CaNiC in P4₂/mmc was studied in SevenNet-0 (machine-learned potential), where its G_Hill equals 60.73 GPa, its modulus of elasticity (Hill average) equals 156.2 GPa, its stiffness matrix element C11 equals 399.6 GPa, its stiffness matrix element C12 equals -6.34 GPa, its stiffness matrix element C13 equals 48.88 GPa and its stiffness matrix element C33 equals 169.8 GPa.
AlGa₂As₂Sb in P3m1 was studied in DFT (PBEsol), where its calculated energy band gap equals 0.0 eV.
Within DFT (PBEsol), HfZrN2 in I41/amd is found to have a formation energy per atom of -1.9 eV per atom.
Within PET-OMAD-S (machine-learned potential), Cs₄KH₅ in R3̄m is found to have a G_Hill of 7.20 GPa, a modulus of elasticity (Hill average) of 17.28 GPa, a stiffness matrix element C11 of 18.83 GPa, a stiffness matrix element C12 of 4.40 GPa, a stiffness matrix element C13 of 5.93 GPa and a stiffness matrix element C33 of 16.31 GPa.